Calculated properties

* LiNbPtZn [F-43m]: GGA-PBEsol B_0 166 GPa